Calculated properties

At the r²SCAN ΔSCF on r²SCAN+rVV10 geometries level, a surface Ti atom (bonded to 5 O, and to N of the adsorbate; 1.6 Å below the adsorbate-free surface's top heavy atom) beside intact adsorbed BuNH2 on hydroxylated anatase TiO2(001), with 4.7 terminal OH per nm² (coverage 0.78 per nm²) (remark: the real surface's full reconstruction is left out; at best metastable, as a reacted form is lower; less sure for a transition metal in a compound) shows a ΔEB(Ti 2p3/2) relative to the substrate line of -0.15 eV, a Ti 2p3/2 CLS in the initial-state approximation, relative to the substrate peak of -0.28 eV and a screening component of the substrate-referenced titanium 2p3/2 binding-energy shift of 0.13 eV. At the r²SCAN ΔSCF on r²SCAN+rVV10 geometries level, a surface Ti atom (bonded to 5 N and H, and to Si of the adsorbate; 0.1 Å below the adsorbate-free surface's top heavy atom) beside the adsorbed product of the step Si2H6 → SiH3* + SiH3* on bare TiN(100) (coverage 0.86 per nm²) (remark: its lab check passed, but had no case like this; the product may have lower forms) shows a ΔEB(Ti 2p3/2) relative to the substrate line of 0.10 eV, a Ti 2p3/2 CLS in the initial-state approximation, relative to the substrate peak of 0.19 eV and a screening component of the substrate-referenced titanium 2p3/2 binding-energy shift of -0.09 eV.